Simulation summary

* MnVO4 (I41md): r2SCAN+U density 4.91 g/cm³
* OH3F (R3m): DFT-PBE density 1.33 g/cm³, energy above competing phases -15 meV/atom, cohesive energy 3.52 eV/atom
* K3OCl (Pm-3m): DFT-r2SCAN density 2.07 g/cm³, energy above competing phases 33 meV/atom, cohesive energy 2.90 eV/atom
* cubic MgNaF3: DFT-r2SCAN density 2.95 g/cm³, energy above competing phases 50 meV/atom, cohesive energy 4.55 eV/atom [experimental value: MgNaF3 (orthorhombic perovskite, Pnma): density 3.058 g/cm³ (298 K)]
* Sn3P2S7 (R3): r2SCAN+rVV10 density 3.49 g/cm³, energy above competing phases 144 meV/atom, cohesive energy 3.55 eV/atom
* chromium sulfide (CrS) (C2/c): DFT-r2SCAN density 4.18 g/cm³, cohesive energy 4.10 eV/atom [experimental value: density 4.14 g/cm³ (monoclinic); CrS (phase not stated): cohesive energy 824 kJ/mol (heats of formation)]
* WFeSi (Cmcm): DFT-r2SCAN density 12.06 g/cm³, energy above competing phases -54 meV/atom, cohesive energy 6.03 eV/atom, states at Fermi level 0.44 per eV per atom
* lanthanum gadolinium scandium oxide (LaGdSc2O6) (Pmc2_1): DFT-PBE density 6.09 g/cm³, energy above competing phases 13 meV/atom, cohesive energy 6.99 eV/atom
* cesium potassium arsenide (Cs2KAs) (F-43m): r2SCAN+rVV10 density 4.12 g/cm³, energy above competing phases 23 meV/atom, cohesive energy 1.84 eV/atom
* Yb3O4Cl (P4/mmm): DFT-r2SCAN density 8.09 g/cm³, energy above competing phases 197 meV/atom, cohesive energy 5.46 eV/atom
* intermetallic Lu2Co2Sn (P4/mbm): DFT-r2SCAN density 10.29 g/cm³, cohesive energy 4.62 eV/atom, states at Fermi level 0.522 per eV per atom
* manganese tin sulfide (Mn2SnS4) (Cmmm): DFT-r2SCAN density 4.21 g/cm³, energy above competing phases -7 meV/atom, cohesive energy 3.91 eV/atom [experimental value: Mn2SnS4 (tetragonal): density 4.15 g/cm³ (calculated from X-ray cell)]
* Be11CAs6 (R3): r2SCAN+rVV10 density 3.94 g/cm³, cohesive energy 3.94 eV/atom
* MgGeF6 (R-3): DFT-r2SCAN density 3.68 g/cm³, energy above competing phases -122 meV/atom, cohesive energy 4.50 eV/atom
* tin technetium oxide (SnTcO4) (I4_1md): DFT-r2SCAN density 6.69 g/cm³, energy above competing phases 22 meV/atom, cohesive energy 5.23 eV/atom
* Ca5B3N6 (Im-3m): r2SCAN+rVV10 density 2.68 g/cm³, energy above competing phases 36 meV/atom, cohesive energy 5.51 eV/atom, states at Fermi level 0.37 per eV per atom
* NH4Cl3 (R3m): rev-vdW-DF2 density 1.88 g/cm³
* FeRhAs (Pnma): DFT-r2SCAN density 9.42 g/cm³, cohesive energy 4.53 eV/atom, states at Fermi level 0.285 per eV per atom
* LaB7C (P-3m1): DFT-r2SCAN density 4.55 g/cm³, energy above competing phases 204 meV/atom, cohesive energy 6.40 eV/atom
* Ba3GeO (Pnma): r2SCAN+rVV10 density 5.45 g/cm³, energy above competing phases -34 meV/atom, cohesive energy 4.28 eV/atom
* rubidium scandium titanium oxide (RbScTi2O6) (Cmcm): DFT-r2SCAN density 3.70 g/cm³, cohesive energy 6.39 eV/atom
* lutetium copper scandium sulfide (LuCu2ScS4) (Pmc2_1): DFT-r2SCAN density 5.26 g/cm³, energy above competing phases 6 meV/atom, cohesive energy 5.02 eV/atom
* PaOF3 (P4_122): DFT-r2SCAN density 6.76 g/cm³, cohesive energy 6.33 eV/atom
* silver antimonide (Ag3Sb) (P4/nmm): DFT-r2SCAN density 9.19 g/cm³, cohesive energy 2.74 eV/atom, states at Fermi level 0.308 per eV per atom [experimental value: Ag3Sb (dyscrasite): density 9.74 g/cm³ (natural mineral)]
* cobalt phosphide (Co9P) (C2/m): DFT-r2SCAN density 8.66 g/cm³, states at Fermi level 0.733 per eV per atom
* GdI3 (R-3): r2SCAN+rVV10 density 5.20 g/cm³, energy above competing phases -183 meV/atom, cohesive energy 3.76 eV/atom [experimental value: GdI3 (R-3): density 5.2 g/cm³ (single crystal, Ce-doped)]
* NiW4B4H (Immm): DFT-r2SCAN density 14.62 g/cm³, energy above competing phases 129 meV/atom, cohesive energy 6.62 eV/atom, states at Fermi level 0.38 per eV per atom
* thallium lead oxide (Tl2PbO2) (Pnma): r2SCAN+rVV10 density 9.73 g/cm³, energy above competing phases 113 meV/atom, cohesive energy 3.51 eV/atom
* calcium iron oxide (CaFeO3) (R3): DFT-r2SCAN density 4.10 g/cm³, energy above competing phases 109 meV/atom, cohesive energy 5.22 eV/atom
* ytterbium gold antimonide (Yb2AuSb) (Fm-3m), treated as non-magnetic: DFT-PBE density 10.75 g/cm³, cohesive energy 3.18 eV/atom, states at Fermi level 0.22 per eV per atom
* barium telluride (BaTe) (F-43m): DFT-r2SCAN density 3.67 g/cm³, cohesive energy 3.95 eV/atom [experimental value: BaTe (Fm-3m): density 5.13 g/cm³ (298 K), cohesive energy 707 kJ/mol (heats of formation)]
* intermetallic Cs3Ag2AuBi2 (C2/m): r2SCAN+rVV10 density 6.89 g/cm³, energy above competing phases 26 meV/atom, cohesive energy 2.57 eV/atom